First-principles data

| Formula | Space group | Case | Functional | Result | expt. |
|---|---|---|---|---|---|
| Ca3Ag2Sn2P4 | P-3m1 | - | r²SCAN+rVV10 | bulk modulus 50 GPa | - |
| NiAs-type magnesium telluride | - | - | the study of doping limits (r²SCAN+rVV10, against HSE06's band edges) | p-type doping limit above the valence-band top -0.31 eV; n-type doping limit below the conduction-band bottom -0.52 eV | - |
| Mo3Ge2Si4 | P4/nmm | - | r2SCAN meta-GGA | bulk modulus 190 GPa | - |
| (NH4)3CsSn4F12 | P1 | - | r2SCAN meta-GGA | bulk modulus 13 GPa | - |
| Mg9Ni6Ga4O21 | P-1 | - | HSE06 hybrid DFT | energy of formation -2.17 eV/atom | - |
| beta-vanadium oxyphosphate | Pnma | - | r2SCAN meta-GGA | energy of formation -2.43 eV/atom | VO(PO4) (phase not stated): formation enthalpy -1658.5 kJ/mol (298 K) |
| CaCuGe3 | Pm-3n | - | r2SCAN meta-GGA | density 5.59 g/cm³; cohesive energy 3.68 eV/atom; states at Fermi level 0.332 per eV per atom | - |
| Fe8Ga | I4/mmm | - | r2SCAN meta-GGA | largest atomic moment 2.78 μB; magnetisation 2.26 T; size of the spin polarisation at Fermi level 40 %; lead of parallel spins over the best other order 218 meV per magnetic atom | - |
| Ti3W2C4N | P63mc | - | r2SCAN meta-GGA | computed band gap 0.00 eV | - |
| (1 0 3)-oriented Lu2Pd surface | I4/mmm | - | r²SCAN+rVV10 | surface energy 1.25 J/m2 | - |
| ZrCo2Ge2 | I4/mmm | - | r2SCAN meta-GGA | volume 14.5 Å³/atom | - |
| Au2Al3Si | Pn-3m | H at an interstitial site | r2SCAN meta-GGA | volume that one added H atom takes up 6.6 Å³; change of the cell's net moment with one H atom added 0.00 μB | - |